| formula | symmetry | functional | result |
|---|---|---|---|
| Y$_{2}$Co$_{5}$GaB$_{2}$ | P4/mbm | r²SCAN | average Bader charge of Y 1.52 e; average Bader charge of Co -0.34 e; average Bader charge of Ga -0.07 e; average Bader charge of B -0.63 e |
| V4InAl | P4/mmm | r²SCAN | d ln M/d ln V 7.75; bulk modulus 95.4 GPa |
| IrNiTlCl6 | P312, no. 149 | HSE06 | calculated minimum direct band gap 3.39 eV; calculated band gap in the presence of spin-orbit coupling 3.06 eV |
| Sr$_{3}$CoNbO$_{7}$ | P1 | r2SCAN+U | m$_{e}$* perpendicular to that axis 0.31 mₑ |
| NaSmSe$_{2}$ | R$\bar{3}$m | r2SCAN+rVV10 | in-plane (ab) hole effective mass 0.96 mₑ; hole effective mass along the c axis 1.1 mₑ |
| C$_{20}$H$_{10}$N$_{4}$O$_{2}$ | P$\bar{1}$ | r2SCAN+rVV10 | effective electron mass at 13° to the b* axis 3.2 mₑ; electron effective mass in a direction tilted 16 degrees from the perpendicular to the ab plane 5.1 mₑ; conduction-band effective mass at 17° from the a axis 9.1 mₑ |
| Y3Cu11Si4 | P63/mmc | r²SCAN | average Bader charge of Y 1.61 e; average Bader charge of Cu -0.28 e; average Bader charge of Si -0.44 e |
| NaFeV$_{2}$O$_{7}$ | C2 | r2SCAN+U | separation of the two highest valence bands in the VBM spin channel 0.01 eV |
| CsPbFe$_{2}$Br$_{8}$ | Cm | r2SCAN+U+rVV10 | convex hull distance ΔE$_{hull}$ 74 meV/atom; density 4.19 g/cm^3; formation enthalpy with spin-orbit coupling -0.970 eV per atom |
| GaNpSn$_{2}$Br$_{8}$ | P2/m | HSE06 | calculated minimum direct band gap 2.95 eV |
| K2IrCuH6 | P-3m1 | r²SCAN | K 3p orbital occupancy per atom 6.0; K 3p-band center vs. VBM (occupied states) -13.99 eV; Ir 5d orbital occupancy per atom 8.1; Ir 5d-band center vs. VBM (occupied states) -2.81 eV; Cu 3d orbital occupancy per atom 9.8; Cu 3d-band center vs. VBM (occupied states) -1.15 eV |
| Rh$_{2}$CuGa | Fm$\bar{3}$m | r²SCAN | atomic volume 13.1 A^3/atom |